DFT results

1. BaCdF4 (Cmc2_1), on the lattice of BaMgF4: DFT (r2SCAN) (remark: without LO-TO splitting) highest optical phonon frequency at Γ 506 cm^-1
2. C4Si2TaW (P3m1): PET-OMAD-S (machine-learned potential) (remark: without LO-TO splitting) highest optical phonon frequency at Γ 782 cm^-1
3. Ba2CuO3 (Immm), -1.5% biaxial strain in the (001) plane: MACE-MPA-0 (machine-learned potential) (remark: without LO-TO splitting) highest optical phonon frequency at Γ 423 cm^-1
4. MoRu2Ti3 (Cmmm): DFT (r2SCAN) (remark: without LO-TO splitting) highest optical phonon frequency at Γ 282 cm^-1
5. Ba2Ca7Mg2Sr (I4mm): DFT (PBEsol) (remark: without LO-TO splitting) highest optical phonon frequency at Γ 190 cm^-1
6. S6Sn2Ti (P-31m): r²SCAN+D3(BJ) (remark: without LO-TO splitting) highest optical phonon frequency at Γ 345 cm^-1
7. Se5Zr (Cmcm), -0.8% uniaxial strain along [001]: r²SCAN+D3(BJ) (remark: without LO-TO splitting) highest optical phonon frequency at Γ 308 cm^-1
8. zinc blende CdSe, +1.5% uniaxial strain along [110]: DFT (PBEsol) (remark: without LO-TO splitting) highest optical phonon frequency at Γ 166 cm^-1 [measured: unstrained CdSe (zincblende, F-43m): zone-centre TO phonon 169 cm⁻¹ (300 K)]
9. Ba2CoFeMn2P4 (C222), at 3 GPa: DFT (r2SCAN) (remark: without LO-TO splitting) highest optical phonon frequency at Γ 444 cm^-1
10. InMgBi (F-43m), at 3 GPa: DFT (PBEsol) (remark: without LO-TO splitting) highest optical phonon frequency at Γ 160 cm^-1
11. LuNi4Au (F-43m): DFT (r2SCAN) (remark: without LO-TO splitting) highest optical phonon frequency at Γ 330 cm^-1
12. As2GaIn5Sb4 (C2), +3% biaxial strain in the (001) plane: PET-OMAD-S (machine-learned potential) (remark: without LO-TO splitting) highest optical phonon frequency at Γ 205 cm^-1
13. RbPBr6 (C2/m): DFT (r2SCAN) (remark: without LO-TO splitting) highest optical phonon frequency at Γ 351 cm^-1
14. CaNi4O8 (R-3m), +1.5% biaxial strain in the (0001) plane: SevenNet-l3i5 (machine-learned potential) (remark: without LO-TO splitting) highest optical phonon frequency at Γ 543 cm^-1
15. Ba2Sb (Fm-3m): PET-OMat-S (machine-learned potential) (remark: without LO-TO splitting) highest optical phonon frequency at Γ 99 cm^-1
16. Ga2TaBiO8 (Cmmm), on the lattice of Ga2TaSbO8: DFT (r2SCAN) (remark: without LO-TO splitting) highest optical phonon frequency at Γ 865 cm^-1
17. Ba4BiOP (I4mm), +1.5% shear strain between [100] and [001]: hybrid DFT (HSE06) (remark: without LO-TO splitting) highest optical phonon frequency at Γ 285 cm^-1
18. HfPdCuGa (F-43m): DFT (PBEsol) (remark: without LO-TO splitting) highest optical phonon frequency at Γ 165 cm^-1
19. CdLi2Se4Si (I-4), -1.6% uniaxial strain along [100]: hybrid DFT (HSE06) (remark: without LO-TO splitting) highest optical phonon frequency at Γ 421 cm^-1
20. stannite Ag2CdSe4Sn, +4.5% biaxial strain in the (110) plane: DFT (PBEsol) (remark: without LO-TO splitting) highest optical phonon frequency at Γ 212 cm^-1
21. AlPtTi (P6_3/mmc), +2.4% uniaxial strain along [11-20], other dimensions held: EAM (force field) (remark: without LO-TO splitting) highest optical phonon frequency at Γ 305 cm^-1
22. Ag2LaSe4Y (P2/m), on the lattice of Na2LaYSe4: DFT (r2SCAN) (remark: without LO-TO splitting) highest optical phonon frequency at Γ 179 cm^-1
23. CaCs2H6Sr (Fm-3m): PET-MAD-S 1.6 (machine-learned potential) (remark: without LO-TO splitting) highest optical phonon frequency at Γ 1234 cm^-1
24. AlMg2Zr2 (I4/mmm): HSE12 (remark: without LO-TO splitting) highest optical phonon frequency at Γ 316 cm^-1
25. GaAl2BN4 (I-4): DFT (r2SCAN) (remark: without LO-TO splitting) highest optical phonon frequency at Γ 810 cm^-1
26. L12 Al3Zr, at 6 GPa: DFT (r2SCAN) (remark: without LO-TO splitting) highest optical phonon frequency at Γ 362 cm^-1
27. Cr2FeMo (Fm-3m), on the lattice of V2MoFe: DFT (r2SCAN) (remark: doubtful; without LO-TO splitting) highest optical phonon frequency at Γ 256 cm^-1
28. Li2Na2S3SeZr (P1): DFT (r2SCAN) (remark: without LO-TO splitting) highest optical phonon frequency at Γ 387 cm^-1
29. C3Nb4Ta2 (P-3m1): PET-OMAD-S (machine-learned potential) (remark: without LO-TO splitting) highest optical phonon frequency at Γ 643 cm^-1
30. Rb2KTeH (P4/mmm), +3% uniaxial strain along [100]: SG4 (remark: without LO-TO splitting) highest optical phonon frequency at Γ 687 cm^-1
31. BiCoTe (Pmn2_1): DFT (r2SCAN) (remark: without LO-TO splitting) highest optical phonon frequency at Γ 236 cm^-1
32. MnAlSn (Pnma), +1.6% biaxial strain in the (001) plane: PET-OMat-S (machine-learned potential) (remark: without LO-TO splitting) highest optical phonon frequency at Γ 356 cm^-1